## AlCaGaZn2, (100)-oriented film, approximately 10 Å in thickness, {100}-oriented in the parent tetragonal frame, cadmium in place of the outermost aluminum
HSE06 hybrid DFT results
calculated VBM–CBM gap: 0.00 eV

## (11-20) AuBaMg2 surface [R3m, no. 160], 9.6 Å thick film
r2SCAN meta-GGA results
calculated VBM–CBM gap: 0.00 eV

## (10-11) Mo6Ni7 surface [R-3m, no. 166], 12.1 Å thick film
TM results
calculated VBM–CBM gap: 0.00 eV

## I4Ra [P-1, no. 2]
HSE06 hybrid DFT results
calculated VBM–CBM gap: 2.30 eV

## (1 0 0) RuSi3Th surface [I4mm, no. 107], 8.4 Å thick film
r2SCAN meta-GGA results
calculated VBM–CBM gap: 0.00 eV

## (10-10) AuBa6Pt2 surface [P-31m, no. 162], 6.8 Å thick film
HSE06 hybrid DFT results
calculated VBM–CBM gap: 0.00 eV

## Cr2O6Te, (001)-oriented film, thickness ≈ 9 Å
HSE12s results
calculated VBM–CBM gap: 2.97 eV

## A15 AuTa3
HSE06 hybrid DFT results
calculated VBM–CBM gap: 0.00 eV
measured: band gap = 0 eV (A15, a metal, no gap)

## CoGeSm, (100)-oriented film, ≈11 Å thick, Ge → Pb substitution at the outermost Ge sites
DFT (PBEsol) results
remark: doubtful
calculated VBM–CBM gap: 0.00 eV

## AlCl6Co [C2, no. 5], 2D sheet, 2L
HISS results
calculated VBM–CBM gap: 4.24 eV

## (11-20) N4TaW3 surface [P-6m2, no. 187], 4.3 Å thick film
r2SCAN meta-GGA results
calculated VBM–CBM gap: 0.00 eV

## (11-20) Ga2LaMgNi2 surface [P-3m1, no. 164], 8.4 Å thick film
HSE12s results
calculated VBM–CBM gap: 0.00 eV

## AuPdSbSn, (11-20)-oriented film, ≈8 Å thick, Sn → Si substitution at the outermost Sn sites
HSE06 hybrid DFT results
calculated VBM–CBM gap: 0.00 eV

## (11-20) CuPt-ordered AsGa2P surface [R3m, no. 160], 5.9 Å thick film
r2SCAN meta-GGA results
calculated VBM–CBM gap: 0.58 eV
measured: bulk GaP0.5As0.5 (alloy, F-43m): band gap = 2.05 eV

## Nb2CSSe [P3m1], sheet, 2 layers
r2SCAN+D3(BJ) results
calculated VBM–CBM gap: 0.00 eV

## (1 0 0) InNOZn surface [Pca21, no. 29], 14.7 Å thick film
r2SCAN+D3(BJ)-ATM results
calculated VBM–CBM gap: 0.63 eV